Simulation summary

Ru<sub>4</sub>ScSi<sub>3</sub> (No. 139) by r2SCAN → mass density 8.43 g/cc, cohesion energy 6.17 eV per atom, N(E<sub>F</sub>) 0.16 per eV per atom
Nb<sub>2</sub>Se (No. 129) by r²SCAN+rVV10 → formation energy from the elements -0.63 eV per atom